Simulation summary

* amorphous InGaZnO$_4$, O atom (bonded to 1 In, 1 Ga and 1 Zn; 3.66 Å from the defect) at an O vacancy (charge 0; the missing O was bonded to 2 In and 1 Ga; nearest metals In at 1.4 Å, Ga at 1.7 Å, In at 2.2 Å, Ga at 3.7 Å and Ga at 3.7 Å): LAK on r2SCAN geometries (remark: such values missed their lab check; a learned potential made the glass) ¹⁷O QCC (C_Q) 5.21 MHz
* otherwise bare Si(001)-2×1 with one C atom in the nearest like top site that isn't bonded to the site, reaction SiH2* → SiH* + H* (decomposition of an adsorbed fragment; the group's H moves to a surface Si atom that is bonded to its site) bridging neighbouring atoms of two dimers in one row (Si and Si), lateral cell area of 2.36 nm²: r2SCAN+rVV10 TS distance between the H and Si atoms that become bonded 1.78 Å, transition-state interatomic distance of the Si–H bond broken in the reaction 1.72 Å, minimum possible magnitude of the imaginary frequency at the saddle point 231 1/cm
* the sublimation Hf2(C6H18N4Si)2(NMe2)4(s) → Hf2(C6H18N4Si)2(NMe2)4(g) (C6H18N4Si has SMILES CN(C)[Si]([N-2])(N(C)C)N(C)C), molecular crystal, space group P21/c, 2 formula units per primitive cell: PBE0-D4//rev-vdW-DF2 (remark: the same calculation in rev-vdW-DF2 missed its lab check on differences between like compounds) E$_{sub}$ (no ZPE or thermal corrections) 147.9 kJ/mol, molar sublimation enthalpy Δ_subH_m(298 K) 144.4 kJ/mol, DFT-D4 dispersion term in the electronic sublimation energy 176.2 kJ/mol
* low-density a-SiO$_2$, one HCl molecule: transition-state theory on r2SCAN on r2SCAN+rVV10 geometries (remark: not checked against measurements; the glass is a bond-switching model; may hold only below about 10^5 Pa; uncertain by an order of magnitude or more; a real film may be far more permeable; in some cells the top is approximate, as no saddle converged) median log10 gas permeability over 5 cells (mol·m⁻¹·s⁻¹·Pa⁻¹, dilute limit, 25 °C) -18.4